According to r²SCAN+rVV10, the band of the O-H stretch of OH bonded to Si (2 modes per cell) at the reacting site before the step Hf-O-H* + HfCl4 → Hf-O-HfCl3* + HCl (earlier: HfCl4 binds at O-H and loses Cl as HCl, then H2O replaces the grafted group's Cl with OH, releasing HCl (three times)) on OH-terminated α-cristobalite SiO2(101) with 4.9 single Si-OH groups per nm² (1.6 nm² cell) (remark: such values missed their lab check in r2SCAN+rVV10) has a harmonic wavenumber of the band's lowest mode of 3777 cm-1, a harmonic wavenumber of the band's highest mode of 3795 cm-1, a harmonic wavenumber (as seen by a field normal to the surface) of 3791 cm-1 and a harmonic wavenumber (as seen by a field parallel to the surface) of 3784 cm-1. At the PBEsol on rescaled r²SCAN geometries level, an unsupported (100) film with a thickness of 1.35 nm, made of cubic Ir (iridium) (Fm-3m) (7 atomic layers) (remark: not checked against measurements) shows an excess energy over the bulk crystal (0 K) of 0.433 eV/atom and an excess energy per nominal surface area (0 K) of 3.31 J/m². At the ωB97M-V//r²SCAN+rVV10 level, the reaction Hf* + 4 F* + 3 Sn(acac)2(g) → Hf vacancy + HfF(acac)3(g) + 3 SnF(acac)(g) at a top Hf atom (originally bonded to already come out onto the surface, 6.3 Å from its site, and has 6 F) on F-covered monoclinic HfO2(-111), 18.3 F atoms/nm² (in a rebuilt form of the surface, 1.31 nm² cell) (remark: r2SCAN+rVV10 missed its lab check on which materials etch; the surface has many rebuilt forms, and lower ones may exist; the surface is metastable, as it has a lower form) shows an overall reaction energy per atom removed of 1.94 eV. According to HSE06, near-interface Cu_Ga plus H in an a-Al2O3/a-InGaZnO4 stack (1.9 Å into the amorphous InGaZnO4 from interface 1) (remark: one site in one model; includes a wider rearrangement of the stack; not checked against measurements) has a binding energy (positive if bound) relative to interstitial H 4.7 Å into the amorphous InGaZnO4 (Fermi level at mid-gap of amorphous InGaZnO4) of 0.16 eV. At the r²SCAN+rVV10 level, the reaction H* + H* → H2(g) (recombinative desorption) with one atom from each of two neighbouring top atoms that aren't dimerised (GeH-H and SnH-H) on Ge(001)-(2×1)-H surface (2.56 nm² cell) (remark: this method missed its lab check on barriers; a lower path may exist) shows an activation barrier of 1.67 eV and a reverse barrier (from the adsorbed products) of 1.97 eV. According to PBE0-D3(BJ) on r²SCAN+rVV10 geometries, one HF molecule in a-SiO2 (1 OH per 6 Si, Si36O75H6 supercell) (at one cell's bottleneck, in a ring of 9 Si and 9 O atoms, centred 2.14 Å from the nearest atom of the undisturbed glass, closest contact H to O 1.54 Å) (remark: not checked against measurements; the glass is a bond-switching model) has a barrier to permeation (highest point of the easiest path through the glass, relative to the free gas) of 0.42 eV and a barrier to diffusion (highest point of the easiest path through the glass, relative to the lowest site) of 0.89 eV. At the binary-encounter-Bethe (BEB) theory on Hartree-Fock orbitals with an ωB97M-V threshold level, gaseous Cl2 (name: chlorine) (remark: not checked against measurements) shows an electron-impact ionization rate coefficient (Maxwellian electrons, kT = 2 eV) of 1.1e-16 m³/s, an electron-impact ionization rate coefficient (Maxwellian electrons, kT = 3 eV) of 1.1e-15 m³/s, an electron-impact ionization rate coefficient (Maxwellian electrons, kT = 5 eV) of 7.8e-15 m³/s and an electron-impact ionization rate coefficient (Maxwellian electrons, kT = 10 eV) of 4.3e-14 m³/s. At the HSE06 (relaxed in HSE06) level, an O vacancy in amorphous In-Ga-Zn oxide (In:Ga:Zn = 1:4:1) (Fermi level at the conduction band minimum, against ½O2) (remark: a learned potential made the glass; not checked against measurements) shows a standard deviation over samples of the formation energy at the most stable site (charge +2) of 0.34 eV and a standard deviation over samples of the formation energy at the most stable site (charge 0) of 0.27 eV. At the r²SCAN ΔSCF level, an O atom (neighbours Ga at 1.93 Å (which has 4 O), Ga at 1.96 Å (3 O), Ga at 2.01 Å (4 O), In at 2.41 Å (5 O); 2.36 Å from the defect) at an O vacancy (charge 0; the missing O was bonded to 3 Ga; nearest metals Ga at 1.4 Å, Ga at 1.7 Å, Ga at 2.1 Å, Ga at 3.5 Å and Ga at 3.5 Å) in non-crystalline In–Ga–Zn oxide with [In]:[Ga]:[Zn] = 1:3:2 (remark: not checked against measurements; a learned potential made the glass) shows a core-level O 1s binding-energy shift (relative to its element's mean in the defect-free film) of 0.83 eV. At the HSE06 on r²SCAN+rVV10 geometries level, La-doped, O-deficient tetragonal ZrO2 (P42/nmc) with La on 12.5% of cation sites and compensating vacancies on 3.12% of O sites (clamped to the polar phase's (001) plane at 0% biaxial strain, in its own lowest orientation, one quasi-random Zr28La4O62 cell) (remark: not checked against measurements; the tetragonal cell is distorted, and is tetragonal only on average) shows a calculated band gap (counting any defect levels) of 5.47 eV. At the ωB97M-V//ωB97X-D3(BJ) level, the dissociation of an isolated ZnCl2(CO) molecule into ZnCl(CO) and Cl⁻ upon capture of a free electron (remark: not checked against measurements; a ligand is only loosely held, with no true bond) shows a thermochemical threshold energy at 0 K of 0.90 eV. At the HSE06 (relaxed in HSE06) level, nitrogen incorporated in place of oxygen in an amorphous InGaZnO4 network quenched at 270 kelvin per picosecond (remark: a learned potential made the glass; not checked against measurements, and a related check on crystals missed) shows a standard deviation over sites of the effective correlation energy U of 0.53 eV. According to ωB97M-V//ωB97X-D3(BJ), the reactant complex of the gas-phase abstraction Pt(acac)2 + H → Pt(CH3C(O)CHC(CH2)O)(acac) + H2 (doublet; acac: acetylacetonate) (remark: not checked against measurements) has an enthalpy at 298 K relative to the separated reactants of -47.5 kJ/mol. According to r²SCAN+rVV10, the removal of one surface atom as Mo(g) on Mo(100) + 1.3 F/nm² (adsorbed on the bare surface) (0.79 nm² cell) (remark: not checked against measurements; a rebuilt layer, which a real surface needn't reach; an upper bound; r2SCAN+rVV10's magnetism here may be an artefact) has a removal energy (at the easiest site found, with any ligands taken from the surface) of 6.44 eV. At the HSE06 ΔSCF on r²SCAN+rVV10 geometries level, a Hf atom (bonded to 4 Cl, and to 2 F of the surface) of intact adsorbed HfCl4 on AlN(0001) with 3/4 ML of F (1 ML = one per top-layer Al atom) (coverage 1.00 per nm²) (remark: its lab check passed, but had no case like this; the slab has an unscreened polarization field; the slab's own field lowers the top's lines by roughly 0.55 eV against the substrate's; its calibration, in a metal, may not carry over; a bond of the surface opens; less sure for a transition metal in a compound) shows a core-level Hf 4f7/2 binding energy (from the vacuum level of the adsorbate-free surface, calibrated to one measured line) of 24.02 eV. At the HISS level, O-site F in amorphous In-Zn mixed oxide ([In]:[Zn] = 2:1) (at an O site originally bonded to Zn at 1.87 Å, In at 2.04 Å, Zn at 2.05 Å) (remark: a learned potential made the glass; not checked against measurements; one site in one model) shows a reaction energy of filling the O vacancy (negative if favourable) (from ½F2, charge 0 when empty and +1 when filled, Fermi level at the conduction band minimum) of -4.02 eV and a reaction energy of filling the O vacancy (negative if favourable) (from ½F2, charge +2 when empty and +1 when filled, Fermi level at the conduction band minimum) of -5.68 eV.